{"formula": "La7Ir5", "sg": "C2/m", "xc": "r²SCAN", "B_0 [GPa]": 68}
{"formula": "TiSn3O8", "sg": "Immm", "xc": "HSE06", "calculated direct band gap [eV]": 3.83, "density [g cm⁻³]": 6.35, "energy above the lowest-energy combination of other phases [meV/atom]": 32}
{"formula": "CuS2 (copper disulfide)", "sg": "Pnnm", "xc": "isotropic Eliashberg theory in r²SCAN", "isotropic Migdal–Eliashberg critical temperature [K]": 0.5, "experiment": "CuS2 (pyrite, Pa-3): superconducting temperature 1.51 K"}
{"formula": "Sr3Cu2O5", "sg": "Immm", "xc": "r²SCAN+U", "shear modulus [GPa]": 65, "E [GPa]": 163}
{"formula": "In2TeS4", "sg": "I4/m", "xc": "DD-RSH-CAM with spin-orbit coupling", "calculated lowest direct band-to-band transition energy minus band gap in DD-RSH-CAM [eV]": 0.33}
{"formula": "Sr2RuNbO6", "sg": "I4/m", "xc": "r²SCAN", "spectral width of the transparent region above the lowest plasmon frequency [eV]": 0.97, "width of the photon-energy interval showing hyperbolic behaviour [eV]": 0.00, "C* (CIE L*C*h)": 12, "CIELAB L*": 58, "a* (+ red, − green)": 12, "color coordinate b*": 4}
{"formula": "BaAgGa6", "sg": "P4/mmm", "case": "(201) surface plane", "xc": "r²SCAN", "specific surface energy [J/m²]": 0.81}
{"formula": "Ga2Al4O9", "sg": "P-3c1", "case": "(0001) surface plane", "xc": "r²SCAN", "specific surface energy [J/m²]": 1.52}